DFT results

ωB97M-V//PBE0-D3(BJ) run on gas-phase reaction ScCp2(iBu) → ScCp2 + iBu (remark: not checked against measurements) finished: DH_298 (bond dissociation enthalpy) = 250.9 kJ mol⁻¹, Gibbs free energy of reaction at 298 K and 1 bar = 182 kJ mol⁻¹, Gibbs free energy of reaction at 500 K and 1 bar = 137 kJ mol⁻¹, Gibbs free energy of reaction at 700 K and 1 bar = 92 kJ mol⁻¹
r2SCAN meta-GGA run on AuAl₂ (Fm3̄m), Cᵢ, ground-state configuration, C adjacent to 4 Al and 1 Au finished: Bader charge on C = -2.38 e, C Bader volume = 18.2 Å^3
binary-encounter-Bethe (BEB) theory on Hartree-Fock orbitals with an ωB97M-V threshold run on gaseous SiMe3(OAc), name: (acetato)trimethylsilane (remark: not checked against measurements) finished: 100 eV total electron ionisation (EI) cross-section = 18.2 Å², 200 eV total electron ionisation (EI) cross-section = 14.7 Å², 500 eV total electron ionisation (EI) cross-section = 8.75 Å², 1000 eV total electron ionisation (EI) cross-section = 5.33 Å²
PBE0-D3(BJ)//ωB97X-D3(BJ) run on NH₂⁻ formation from Y(NH₂)₂ by gas-phase DEA with loss of neutral Y(NH₂) (remark: not checked against measurements) finished: thermodynamic threshold energy at 0 K = 3.22 eV
r²SCAN+rVV10 on rescaled rev-vdW-DF2 geometries run on substitutional Mo at a lattice site 0.7 Å below the stepped Rh(211) surface (remark: the same calculation in rev-vdW-DF2 missed its lab check on pure metals; the slab may have a lower magnetic state) finished: energy to replace one rhodium atom with molybdenum using the elemental solids as reservoirs = -0.76 eV, impurity segregation energy, E(this site) − E(same site type 4.5 Å deep) = 0.08 eV
ωB97M(2)//PBE0-D3(BJ) run on gas-phase reaction Zr(nPr)4 → Zr(nPr)3 + nPr (remark: not checked against measurements) finished: DH_298 (bond dissociation enthalpy) = 297.1 kJ mol⁻¹
r²SCAN+rVV10 run on monoclinic (P21/c) ZrO2 with Mn on 6.25% of the cation sites and compensating vacancies on 3.12% of the O sites, stress-free, one quasi-random Zr30Mn2O62 cell finished: mean atomic charge of Mn from Bader analysis = 1.51 e, mean atomic charge of Zr from Bader analysis = 2.68 e, mean atomic charge of O from Bader analysis = -1.34 e
rev-vdW-DF2 run on Ta(CH₃OH)(CH₃O)₂(NH₂) adsorbed on the nitrogen-terminated (101̄1) face of epsilon-phase TaN finished: internal Ta-N bond length of the adsorbate = 2.18 angstrom
transition-state theory with Eckart tunneling on PW6B95-D3(BJ)//ωB97X-D3(BJ) run on the gas-phase reaction Hf(MeCp)2(CH3)2 + HOSiH2OSiH2OH → Hf(OSiH2OSiH2OH)(MeCp)(CH3)2 + MeCpH, path: direct proton transfer from the second OH; second reactant: a molecular model of a pair of neighbouring silanols; surface modeled: silica; MeCpH: 1-methylcyclopentadiene (remark: not checked against measurements; part of the path wasn't followed, so the barrier may be higher) finished: log10 of the bimolecular rate constant in cm³/(molecule·s) at 100 °C (high-pressure limit) = -27.1, log10 of the bimolecular rate constant in cm³/(molecule·s) at 200 °C (high-pressure limit) = -25.1, log10 of the bimolecular rate constant in cm³/(molecule·s) at 300 °C (high-pressure limit) = -23.8, log10 of the bimolecular rate constant in cm³/(molecule·s) at 400 °C (high-pressure limit) = -22.8
ωB97X-D3(BJ) run on gas-phase ligand-exchange intermediate (reactants RhCl₃ + AlI₃, products RhCl₂I + AlClI₂), singlet state, after bond formation but before bond cleavage finished: r(Rh–Cl) of the scissile bond = 2.48 angstrom, Mayer bond order for the rhodium–chlorine bond that undergoes cleavage in the reaction = 0.48, r(Al–I) of the scissile bond = 2.58 angstrom, Mayer bond order for the aluminum–iodine bond that undergoes cleavage in the reaction = 0.65, rhodium–iodine distance for the bond that the reaction forms = 2.51 angstrom, Rh-I Mayer bond order (bond formed by the reaction) = 1.00
r²SCAN with semicore states run on amorphous InGaZnO4 of low density (5.24 g/cm³), O atom (bonded to 2 In and 1 Zn at 1.94 to 2.16 Å), defect-free, quenched sample 4 (remark: such values missed their lab check; a learned potential made the glass) finished: ¹⁷O quadrupole coupling constant (C_Q) = 3.46 MHz
RPBE//rev-vdW-DF2 run on the reaction AlHI2* → AlI2* + H* on Mo(110) (remark: a bond is so stretched that an adsorbate may be little more than its pieces; no saddle, as the path falls straight to the products; a reactant or product has no intact minimum; further bonds break past the saddle) finished: energy of the highest point on the proposed path relative to the adsorbed reactant = 0.17 eV
scalar-relativistic r²SCAN run on an isolated pair of neutral Ni and Y atoms, lowest electronic state found, classical scattering by the repulsive part of the potential, Y striking Ni at rest, by laboratory energy (remark: not checked against measurements) finished: nuclear stopping cross-section S_n(E) at E = 251 eV = 440 eV Å², nuclear stopping cross-section S_n(E) at E = 754 eV = 851 eV Å², nuclear stopping cross-section S_n(E) at E = 2515 eV = 1640 eV Å², nuclear stopping cross-section S_n(E) at E = 7544 eV = 2580 eV Å²
rev-vdW-DF2 run on the reaction Ir(EtCp)(cod)* → Ir(cyclo[C(CHCH3)CHCHCHCH])(cod)* + H* on Ir(111) precovered with 3.7 NH per nm², 1.61 nm² cell, cod: 1,5-cyclooctadiene (remark: this method missed its lab check on clean surfaces' barriers; the search may have missed a lower arrangement of the layer; it binds differently on the clean surface) finished: ΔΔE_TS (covered − clean, each vs. gas phase) = 0.67 eV
r²SCAN+rVV10 run on hydroxylated monoclinic HfO₂(1̄11) with terminal and bridging OH densities of 2.3 and 2.3 nm⁻² respectively, band of the bend of OH bonded to Hf (one mode per cell) at the reacting site before the step (O)2HfCl2* + H2O → (O)2HfCl(OH)* + HCl (earlier: HfCl4 binds at O-H and loses Cl as HCl, then the grafted group loses Cl as HCl to another O-H), lateral cell size 1.3 nm² (remark: such values missed their lab check in r2SCAN+rVV10) finished: harmonic frequency = 664 cm⁻¹, harmonic wavenumber after deuteration (H → D) = 488 cm⁻¹
HSE06 on r²SCAN geometries run on SiC (F4̄3m), phosphorus on a carbon site at an antiphase domain boundary lying on (110), laterally displaced from the ideal structure, net charge +1 e (e > 0) (remark: not checked against measurements; the reference site may not be converged) finished: segregation energy at the site closest to the fault plane (negative = bound) = -1.397 eV